First-principles data

Within r2SCAN+rVV10, SrZn2Sb2 (P-3m1) (remark: without LO-TO splitting) is found to have a highest zone-center phonon of 172 cm-1.
SbF5 (C2/c) was studied in r2SCAN and r2SCAN+rVV10, where its static dielectric constant equals 5.
AgIn(SO4)2 (C2/m) was studied in r2SCAN, where its nearest neighbours (S–O) equals 1.44 Å, its nearest neighbours (In–O) equals 2.12 Å and its nearest neighbours (Ag–O) equals 2.39 Å.
Y2Se2S (Cmcm) was studied in r2SCAN, where its electronic permittivity equals 7.33, its ionic permittivity equals 10.8, its refractive index equals 2.71, its birefringence equals 0.078, its reflectance below the gap equals 0.212 and its electronic polarisability equals 20.0 Å³ per formula unit.
spinel CdCr2Se4 was studied in r2SCAN, where its nearest neighbours (Cr–Se) equals 2.55 Å and its nearest neighbours (Cd–Se) equals 2.61 Å.
N-type conduction in Li7VN4 (P42/nmc) was studied in HSE06 + SOC, where its Seebeck coefficient at 300 K (doping 1e+18 per cm³) equals -584 μV/K, its Seebeck coefficient at 300 K (doping 1e+19 per cm³) equals -386 μV/K, its Seebeck coefficient at 300 K (doping 1e+20 per cm³) equals -193 μV/K and its Seebeck coefficient at 300 K (doping 1e+21 per cm³) equals -48 μV/K.
HfNI (R-3m) was studied in r2SCAN + SOC (remark: The undoped crystal's own electrons and holes change the coefficient by 10 μV/K or more up to 10¹⁸ per cm³ at 900 K, and the second set's often at heavier doping and lower temperature too. Those values hang on the gap, and on giving electrons and holes the same relaxation time. r2SCAN usually makes a gap too narrow. HSE06 gives these bands a gap of 1.32 eV), where its undoped Seebeck coefficient with scattering by density of states (600 K) equals 543 μV/K and its undoped Seebeck coefficient with scattering by density of states (900 K) equals 319 μV/K.
Within r2SCAN, Ba4AgAuO6 (Cmcm) (for T = 300 K) is found to have a cubic forces at classical thermal displacements percent of harmonic of 19, a four phonon percent of heat carrying phonons scattering of 10 and a tunnelling percent of conductivity of 12.
BaZnP2O7 (P-1) was studied in r2SCAN, where its rms displacement at 298 K (Ba, a) equals 0.100 Å, its rms displacement at 298 K (Ba, b) equals 0.100 Å, its rms displacement at 298 K (Ba, c) equals 0.089 Å, its rms displacement at 298 K (Zn, a) equals 0.090 Å, its rms displacement at 298 K (Zn, b) equals 0.110 Å and its rms displacement at 298 K (Zn, c) equals 0.092 Å.
Mn(PF6)2 (P-1) was studied in r2SCAN+U+rVV10 and HSE06, where its highest polar longitudinal frequency equals 977 cm-1.
Within r2SCAN+rVV10, Rb2CuCl4 (Cmce) is found to have an isochoric specific heat at 298 K of 0.445 J/(g K).
Within HSE06 + SOC, electrons in In2GeS4 (Pnma) is found to have a Seebeck coefficient at 600 K (doping 1e+18 per cm³) of -427 μV/K, a Seebeck coefficient at 600 K (doping 1e+19 per cm³) of -235 μV/K and a Seebeck coefficient at 600 K (doping 1e+20 per cm³) of -84 μV/K.
MgPtO3 (R3c) was studied in r2SCAN, where its rms displacement along one axis at 298 K (Mg) equals 0.067 Å, its rms displacement along one axis at 298 K (Pt) equals 0.047 Å and its rms displacement along one axis at 298 K (O) equals 0.066 Å.
Within r2SCAN, CsPr(CO3)2 (P-1) is found to have a rms displacement along one axis at 298 K (Cs) of 0.134 Å, a rms displacement along one axis at 298 K (Pr) of 0.088 Å, a rms displacement along one axis at 298 K (C) of 0.102 Å and a rms displacement along one axis at 298 K (O) of 0.128 Å.
CdZnS2 (Pmc21) was studied in r2SCAN, where its largest shear thickness coupling k2 equals 2.5 %, its largest clamped film e31f equals 0.36 C/m² and its largest harvesting figure equals 1.6 GPa.
Within HSE06, O 1s core electrons in La2Cu2O5 (Pbam) is found to have a binding energy from the valence band top of 526.98 eV.